Computed values

chlorine-covered germanium (001) 2×1 surface, neutral B atom on Ge's site, periodic surface cell, 1.28 nm² / r²SCAN+rVV10 (remark: this method missed its lab check) / energy change on moving the atom from the ninth to the sixth layer: -0.01 eV / segregation energy from the ninth atomic layer to the top atomic layer, with that site's Cl gone to the gas as ½ Cl2 (negative if favourable): 2.27 eV
reaction Ru(cymene)(chd)* → Ru(cyclo[CH2CHCHCHCHCH])(cymene)* + H* on Ru(0001) precovered with 3.8 NH per nm², 1.59 nm² cell, chd: 1,3-cyclohexadiene, cymene: p-cymene / optB88-vdW//rev-vdW-DF2 (remark: the same calculation in rev-vdW-DF2 missed its lab check on clean surfaces' barriers; any barrier to entering the layer is left out) / apparent activation energy relative to the gas-phase reactant: -0.19 eV
β-Si3N4 (P63/m), Al on Si's site next to interstitial O, charge 0, spin 1/2, about C1 symmetry, nucleus: Si with 4 N at 1.73 to 1.74 Å, 3.29 Å from the atom with the most spin / r²SCAN on HSE06 geometries / spin density integrated over the atom's Voronoi cell: 0.004 electrons
the gas-phase dissociation SnF4(SMe2)⁺ (in loosely held pieces) → SnF4⁺ + Me2S / ωB97M-V//ωB97X-D3(BJ) (remark: not checked against measurements) / energy of dissociation at 0 K: 5.73 eV
As-doped Si3Ge (P-4m2, 3.12% of Ge sites substituted, 3.8×10²⁰ cm⁻³), ordered-alloy model without spin-orbit coupling, periodic arrangement of neutral dopant atoms, undoped bulk r2SCAN cell dimensions / r2SCAN (remark: not checked against measurements) / carrier group velocity at the Fermi surface divided by that of the pristine host band, corrected for the array's zone folding: 1.01 / unfolded spectral weight at the Fermi level: 90 % / As character of the band at the Fermi surface: 5.0 % / band weight on replaced host atom (undoped, at FS): 1.3 %
dissociative ionization of gaseous Te(SH) by electron impact yielding Te⁺ + SH + 2 e⁻ / CCSD(T)//ωB97X-D3(BJ) (remark: not checked against measurements) / thermochemical reaction threshold ΔE(0 K): 11.04 eV
Si(001)–SiO2 interface model 2, Si atom (bonded to 3 O at 1.61 to 1.65 Å and 1 Si at 2.56 Å; 1.3 Å from the defect's centre; 1.5 Å into the amorphous SiO2 from the interface) at an O vacancy (charge 0; 0.2 Å into the amorphous SiO2 from the interface) in a stack / PBEsol ΔSCF on HSE06 geometries (remark: atoms' shifts narrowly missed their lab check; one small model of the interface; the frozen core made Si's shifts 12% too large in test molecules) / Si 2p chemical shift relative to the same atom in the absence of the defect: -0.84 eV / initial-state contribution to the Si 2p core-level shift relative to the same atom without the defect: 0.14 eV / final-state component of the Si 2p CLS vs. the same atom in the defect-free cell: -0.98 eV
amorphous Ga2O3, O atom (bonded to 3 Ga; 2.89 Å from the defect) at an O vacancy (charge +2; the missing O was bonded to 3 Ga; nearest metals Ga at 2.0 Å, Ga at 2.1 Å, Ga at 2.7 Å, Ga at 3.0 Å and Ga at 3.0 Å) / LAK on r²SCAN geometries (remark: such values missed their lab check; a learned potential made the glass; the sign means little, as η is near 1) / nuclear quadrupole coupling constant C_Q of ¹⁷O: -3.49 MHz
scission of surface-bound Rh(CH3)(CO)2 into surface-bound Rh(CO)2 and CH3 on Rh(111) / rev-vdW-DF2 (remark: this method missed its lab check) / transition-state energy relative to the adsorbed reactant: 0.27 eV
low-density amorphous InGaZnO4 (5.53 g/cm³), O atom (bonded to 2 In and 1 Ga; 3.86 Å from the defect) at interstitial H (charge -1; as H on metal; nearest metals Zn at 1.6 Å, In at 2.0 Å, Zn at 3.2 Å, Zn at 3.3 Å and In at 3.7 Å) / r2SCAN (remark: not checked against measurements; a learned potential made the glass; usually not the lowest form at this charge; without the cell's charged background, about 0.2 eV higher per unit of positive charge; with the core hole its sign may differ) / initial-state O 1s core-level shift (CLS) from the mean O binding energy in the defect-free film: -0.16 eV / O 1s binding energy shift in the initial-state approximation, relative to the same atom without the defect: -0.09 eV
silicon carbodiimide nitride (Aea2), Mg(i) center / DD-RSH-CAM (remark: a lower state may be missing; the carriers may be the host's own; this method missed its lab check) / (+2/+1) defect level above the top of the valence band: 4.15 eV / (+2/+1) defect level below the bottom of the conduction band: 3.32 eV
titanium nitride (Fm-3m), sodium diffusing by the vacancy mechanism, substituting for Ti, as a complex with a vacant Ti site / r2SCAN (remark: this method missed its lab check) / activation energy for diffusion with a frozen-in vacancy concentration: 3.80 eV
amorphous phase of In-Ga-Zn-O with 4:1:1 cation stoichiometry, O atom (bonded to 1 In, 1 Ga and 1 Zn; 3.89 Å from the defect) at interstitial H (charge +1; as a hydroxyl; nearest metals Zn at 2.5 Å, In at 2.6 Å, Ga at 2.6 Å, In at 2.7 Å and In at 3.0 Å) / HSE06 on r²SCAN geometries (remark: such values missed their lab check; a learned potential made the glass) / nuclear quadrupole coupling constant C_Q of ¹⁷O: 6.08 MHz
gaseous SnMe2F2⁺, doublet, cation of: difluorodimethyltin / ωB97X-D3(BJ) / θ(F–Sn–F): 106 °
cuprite cuprous oxide, H(i)–N(O) center, ground-state configuration in each charge state / r2SCAN (remark: not checked against measurements) / relaxation volume ΔV_rel of the 0 charge state: 0.2 Å³ / lower bound over defect orientations of the formation energy change per unit tensile biaxial strain in the (001) plane, defect charge 0: -19 meV/% / maximum dE_f/dε over defect orientations for biaxial tensile strain in the (001) plane, charge state 0: 9 meV/% / strain derivative of the defect formation energy for uniaxial stress along [110] (tensile strain positive), charge state 0, minimum over defect orientations: -17 meV/% / strain derivative of the defect formation energy for uniaxial stress along [110] (tensile strain positive), charge state 0, maximum over defect orientations: 10 meV/%
gaseous Cr(CO)3, name: tricarbonylchromium / ωB97M-V//ωB97X-D3(BJ) (remark: a ground state's spin is unsure) / vertical ionization potential: 6.44 eV / adiabatic IE: 5.70 eV
wurtzite Al0.67Sc0.33N doped with 8.33% Ga on the cation sites, (0001) film, +2% epitaxial strain, one Al28Sc16Ga4N48 SQS supercell / r²SCAN+rVV10 / volume per cation: 23.47 Å³ / ratio of the c to the a lattice parameter: 1.466 / average internal parameter u: 0.4068 / average in-plane normal stress, (σ1 + σ2)/2, tension positive: 5.3 GPa
the gas-phase dissociation MnO3 → MnO2 + O / r²SCAN-D4//ωB97X-D3(BJ) (remark: not checked against measurements; the double hybrid and the other functionals disagree) / D_0: 4.48 eV
Cl-doped amorphous Ga-Zn-O (one Cl_O, Ga:Zn = 1:2), fourfold O site in the pristine host with Ga at 1.85 Å and Zn at 1.97, 2.02 and 2.12 Å, EF = EC, ½Cl2 and ½O2 as references / r2SCAN (remark: a learned potential made the glass; not checked against measurements; one site in one model) / E^f (q = +1): 1.57 eV
α-Al2O3 (R-3c), N on O's site, neutral, 1 unpaired electron, 1e20 defects/cm³ / r²SCAN + T-matrix and Boltzmann transport (remark: this method missed its lab check; leaves out scattering by the defect's spin or reorientation) / mean inverse phonon lifetime at 2 THz from defect-induced force-constant changes alone: 0.034 ns⁻¹ / mean inverse phonon lifetime at 3 THz from defect-induced force-constant changes alone: 0.20 ns⁻¹ / mean inverse phonon lifetime at 4 THz from defect-induced force-constant changes alone: 0.75 ns⁻¹ / mean inverse phonon lifetime at 6 THz from defect-induced force-constant changes alone: 6.3 ns⁻¹ / mean inverse phonon lifetime at 8 THz from defect-induced force-constant changes alone: 23 ns⁻¹ / mean inverse phonon lifetime at 12 THz from defect-induced force-constant changes alone: 52 ns⁻¹
reaction C6H6* → CHCHCHCHCHCH* on W(110) / r²SCAN+rVV10//rev-vdW-DF2 (remark: not checked against measurements) / surface reaction energy ΔE, each adsorbate in its own cell: -0.64 eV
Mo(N(CH3)2)2* → Mo(N(CH3)2)* + N(CH3)2* on the Mo(321) surface / optB88-vdW//rev-vdW-DF2 (remark: the same calculation in rev-vdW-DF2 missed its lab check) / transition-state energy relative to the adsorbed reactant: 0.37 eV
gas-phase TaF homolysis to Ta and F / B2GP-PLYP-D3(BJ)//ωB97X-D3(BJ) (remark: not checked against measurements; includes a large, rough spin-orbit shift; spin-contaminated; an atom's spin-orbit lowering may be too small) / D_0: 5.87 eV
α-cristobalite SiO2(101) with 4.9 single silanols per nm², C atom (in C8H19MoN2; bonded to N and 3 C; one of 2 alike) of the adsorbed product of the step O-Mo(NtBu)2(NMe2)* → O-MoH(NtBu)2* + MeN=CH2 (earlier: Mo(NtBu)2(NMe2)2 binds at O-H and loses NMe2 as HNMe2), coverage 0.61 per nm² / HSE06 ΔSCF on r²SCAN+rVV10 geometries (remark: not checked against measurements; the product may have lower forms) / core-level C 1s binding-energy shift (relative to C bonded to N and 3 C in gaseous Mo(NtBu)2(NMe2)2): 0.17 eV